First-principles data

formula	symmetry	theory	result
SrCaAu2As2	Pnnm	r2SCAN+rVV10	V/N 23 Å^3/atom
Ni3TeO6	R3	r2SCAN+U	G 86 GPa; elastic modulus 224 GPa